{"formula": "InUCl6", "sg": "R-3", "xc": "r2SCAN+U shifted to the HSE06 gap", "real part of the refractive index at 589 nm with the electric field perpendicular to c": 2.21, "n_c(589 nm)": 2.28}
{"formula": "CsPuSF2", "sg": "Cmcm", "xc": "r²SCAN", "D(E_F) [per eV per atom]": 0.022}
{"formula": "Zn2OSe", "sg": "I-42d", "xc": "r²SCAN", "r2SCAN gap without SOC [eV]": 1.15}
{"formula": "CoPt2O6", "sg": "P-31m", "xc": "r2SCAN+U", "volume-normalised absorption cross-section of a small spherical particle in water over 400–700 nm [μm²/μm³]": 7.7, "volume-normalised absorption cross-section of a small spherical particle in water over 700–1350 nm [μm²/μm³]": 12}